{"compound": "ZrSn2Se5S", "system": "sheet", "method": "rSCAN", "mh* (harmonic average over directions) [m₀]": 0.341}
{"compound": "Tl3SiF7", "space_group": "P4/mbm, No. 127", "method": "DFT-PBEsol", "remark": "doubtful", "mh* (harmonic average over directions) [m₀]": 1.192}
{"compound": "t-zirconium oxide", "method": "DFT-r2SCAN", "remark": "doubtful", "mh* (harmonic average over directions) [m₀]": 1.573}
{"compound": "SbCrO3", "space_group": "R32, No. 155", "method": "DFT-PBE", "remark": "doubtful: the gap is so narrow that the bands may be inverted", "mh* (harmonic average over directions) [m₀]": 0.538}
{"compound": "RbNa3Mg4F12", "space_group": "Im-3m, No. 229", "method": "vdW-DF-cx", "remark": "doubtful", "mh* (harmonic average over directions) [m₀]": 3.284}
{"compound": "1T-tin(IV) selenide", "space_group": "P-3m1, No. 164", "system": "two-dimensional structure, 2L", "method": "DFT (LDA)", "mh* (harmonic average over directions) [m₀]": 0.301}
{"compound": "LiBaB3S6", "space_group": "Cc, No. 9", "method": "DFT-PBE", "mh* (harmonic average over directions) [m₀]": 1.836}
{"compound": "ordered GaTe0.5Se0.5", "space_group": "P63mc, No. 186", "system": "two-dimensional structure, 2L", "method": "PBE+D3", "mh* (harmonic average over directions) [m₀]": 0.201}
{"compound": "Li8SeS3", "space_group": "Pm-3m", "method": "WC", "mh* (harmonic average over directions) [m₀]": 0.674, "Hill-averaged shear modulus GH [GPa]": 29.53, "Hill Young's modulus EH [GPa]": 69.99, "Γ-point frequency of the computational cell's topmost phonon branch [cm^-1]": 527.0, "ΔE_mix vs. Fm-3m Li2S and Fm-3m Li2Se [meV atom⁻¹]": 4.701, "Poisson's ratio from the Hill-averaged bulk and shear moduli": 0.185}
{"compound": "delta-gallium(II) selenide", "system": "two-dimensional structure, 1-layer slab", "method": "GLLB-SC", "mh* (harmonic average over directions) [m₀]": 3.032}
{"compound": "Al6P2SbAs3", "space_group": "Cm, No. 8", "method": "DFT-PBE", "remark": "doubtful", "mh* (harmonic average over directions) [m₀]": 0.283}
{"compound": "Hf2SnGeO8", "space_group": "Pm, No. 6", "method": "DFT-PBEsol", "remark": "doubtful", "mh* (harmonic average over directions) [m₀]": 3.557}
{"compound": "LiO4I", "space_group": "I41/a, No. 88", "method": "PBEsol+D3", "remark": "doubtful: it relaxed to a cell whose proportions differ from the given one's by over 8%", "mh* (harmonic average over directions) [m₀]": 4.292, "Hill-averaged shear modulus GH [GPa]": 10.27, "Hill Young's modulus EH [GPa]": 28.47, "elastic tensor component C11 [GPa]": 69.98, "elastic tensor component C12 [GPa]": 38.72}
{"compound": "γ-germanium(IV) nitride", "space_group": "Fd-3m, No. 227", "method": "BLYP", "remark": "doubtful", "mh* (harmonic average over directions) [m₀]": 0.815}
{"compound": "H4CdZnO4", "space_group": "P2/m", "method": "r2SCAN+D3(BJ)", "mh* (harmonic average over directions) [m₀]": 1.214}
{"compound": "CaPbTi2O6", "space_group": "Pmm2, No. 25", "method": "DFT-PBEsol", "remark": "doubtful", "mh* (harmonic average over directions) [m₀]": 1.385}
{"compound": "HfNF", "space_group": "Pmn21, No. 31", "method": "optB88-vdW", "mh* (harmonic average over directions) [m₀]": 0.864}
{"compound": "Li4C2S5O", "space_group": "P1, No. 1", "method": "DFT-PBEsol", "mh* (harmonic average over directions) [m₀]": 1.775}
{"compound": "Hf3Zr3Si2O16", "space_group": "F222, No. 22", "method": "DFT-PBEsol", "remark": "doubtful", "mh* (harmonic average over directions) [m₀]": 2.751}
{"compound": "gamma-indium(II) selenide", "system": "two-dimensional structure, 3L", "method": "LDA (VWN)", "mh* (harmonic average over directions) [m₀]": 1.418}
{"compound": "ordered Mg0.5Zn0.5F2", "space_group": "I41md, No. 109", "method": "DFT-PBEsol", "remark": "doubtful", "mh* (harmonic average over directions) [m₀]": 2.913}
{"compound": "K6BiSbS8", "space_group": "Cm", "method": "PBE+D3", "remark": "doubtful", "mh* (harmonic average over directions) [m₀]": 1.680, "ΔE_mix vs. Cmc21 K3SbS4 and Cmc21 K3BiS4 [meV atom⁻¹]": 0.280}
{"compound": "Pb8Se3STe4", "space_group": "R-3m, No. 166", "method": "PW91", "mh* (harmonic average over directions) [m₀]": 0.101}
{"compound": "Na2LiGa3S3Se3", "space_group": "P31m", "method": "DFT-PBE", "remark": "doubtful", "mh* (harmonic average over directions) [m₀]": 0.543}